Simulation summary

Calculations on NbTi$_2$Hf$_2$N$_5$ (Cm, No. 8) with DFT-PBEsol yield a lattice constant a of 10.23 Å, a unit-cell edge length b of 3.092 Å and a c of 7.597 Å. Calculations on a (010) slab of ordered Ta$_{0.5}$Nb$_{0.5}$P$_2$ (Cm, No. 8) (8.2 Å film) with DFT-PBE yield a nearest-neighbor distance averaged over all atoms of 2.414 Å, a slab thickness between the outermost nuclei of 6.709 Å and a minimum distance between any two atoms of 2.182 Å. With PBE+D3(BJ), we obtain for a sheet of WTe2 (Pmn21) (1 layer) a nearest-neighbor distance averaged over all atoms of 2.748 Å, a thickness d from the bottommost to the topmost atom of 4.198 Å, a lattice constant a of 3.453 Å and a unit-cell edge length b of 6.264 Å. With DFT-PBE, we obtain for the (10-10) surface of δ-Al3Ni2 (P-3m1) (3.5 Å film) a nearest-neighbor distance averaged over all atoms of 2.398 Å, a slab thickness between the outermost nuclei of 2.264 Å and a minimum distance between any two atoms of 2.395 Å. Calculations on Ti replacing Y in AlYO$_3$ (R32, No. 155) (25% Ti) with DFT-HSE06 (remark: doubtful) yield a theoretical largest eigenvalue gap in the neighborhood of the Fermi level of 2.841 eV. Calculations on AlInO$_3$ (R3c, No. 161) with DFT (LDA) yield an average electron effective mass of 0.31 m₀. Calculations on a sheet of Sn2GeSe6 (P-31m) (2 layers) with DFT-PBE yield a harmonic average of the effective mass of holes over crystal directions of 0.314 m₀. With SevenNet-l3i5 (machine-learned potential), we obtain for Al$_2$ScGaO$_6$ (R3, No. 146) a bulk elastic modulus of 200 GPa. Calculations on a (0001) slab of C40 TaSi$_2$ (P6$_4$22, No. 181) (13.1 Å film) with DFT-PBEsol yield a nearest-neighbor distance averaged over all atoms of 2.574 Å, a slab thickness between the outermost nuclei of 11.12 Å and a minimum distance between any two atoms of 2.521 Å. Calculations on ordered CdSe$_{0.25}$S$_{0.75}$ (P-43m, No. 215) with SevenNet-0 (machine-learned potential) yield a G$_{VRH}$ of 12.01 GPa, a polycrystalline Young's modulus (Hill) of 33.24 GPa and a ΔE$_{mix}$ vs. F-43m CdS and F-43m CdSe of 2.984 meV per atom. With HSE06@PBE, we obtain for a sheet of GaTe (R3m) (2 layers) a conduction band minimum below the vacuum level of 3.66 eV. With DFT-PBEsol, we obtain for the (11-20) surface of Ge3C (P-6m2) (3.6 Å film) a nearest-neighbor distance averaged over all atoms of 2.055 Å, a slab thickness between the outermost nuclei of 3.219 Å and a minimum distance between any two atoms of 1.389 Å. With DFT-PBE, we obtain for Sb replacing Nb in NbHf$_2$N$_3$ (P-3m1, No. 164) (1 in 4) a lattice constant a of 3.217 Å, a c of 7.849 Å, a doped-site bond distance d$_{avg}$, averaged over the 6 nearest neighbours of 2.312 Å and a volume change per atom of 3.060 %. With DFT-PBEsol, we obtain for a (010) slab of AlYGe (Cmcm, No. 63) (10.3 Å film) a work function of 2.55 eV. Calculations on SnSiGe$_2$O$_8$ (Pmmm, No. 47) with DFT-HSE06 yield a theoretical energy gap of 3.46 eV. Calculations on LaCo2Ge (R-3m) with DFT (LDA) yield a bulk elastic modulus of 113 GPa.